Computed values

HSE predicts that the C_Si–O_N center in β-N4Si3 (charge 0, spin 1/2, on the N site with 3 Si at a mean 1.73 Å, about Cs symmetry, nucleus: N with 1 C at 1.44 Å and 2 Si at 1.77 Å, 1.44 Å from the atom with the most spin) (remark: the sign means little, as η is near 1) has a quadrupole coupling eQVzz/h of ¹⁴N of -3.00 MHz and a field-gradient asymmetry η of 0.95. r²SCAN on HSE06 geometries gives a N_i center in gallium nitride (GaN) (charge +1, spin 1, about Cs symmetry, nucleus: N with 4 Ga at 1.91 to 1.96 Å, 2.87 Å from the atom with the most spin, mean of 4 alike) a quadrupole coupling eQVzz/h of ¹⁴N of 0.47 MHz and a net spin on the atom (in its Voronoi cell) of 0.034 electrons. r²SCAN on HSE06 geometries predicts that Al on Si's site next to interstitial H in Si2N2O (space group Cmc21) (charge -1, spin 1/2, about C1 symmetry, nucleus: N with 3 Si at 1.71 to 1.74 Å, 2.55 Å from the atom with the most spin) (remark: this charge is never the stable one) has a quadrupole coupling eQVzz/h of ¹⁴N of -2.06 MHz and a net spin on the atom (in its Voronoi cell) of 0.036 electrons. r²SCAN on HSE06 geometries gives Cl on N's site in wurtzite AlN (space group P63mc) (charge -1, spin 1/2, about Cs symmetry, nucleus: N with 4 Al at 1.88 to 1.99 Å, 1.99 Å from the atom with the most spin, mean of 2 alike) a quadrupole coupling eQVzz/h of ¹⁴N of -0.34 MHz and a net spin on the atom (in its Voronoi cell) of 0.031 electrons.